Calculated properties

## monoclinic protactinium tantalum vanadium oxide PaTa8V7O40 (Cm)
r2SCANh results
enthalpy of formation: -2.88 eV/atom

## Ca3As2S6 (P-1)
r2SCAN, without spin-orbit coupling, averaged at 300 K, over all directions results
mean hole effective mass mh*: 0.85 m0

## layered LiCoO2 (R-3m)
HSE06 results
calculated Eg: 4.28 eV

## rhombohedral lithium tin phosphide LiSnP (R3m)
r2SCAN+rVV10 results
mass density: 3.87 g cm⁻³
energy relative to the most stable decomposition products: 59 meV per atom
cohesive energy: 3.24 eV/atom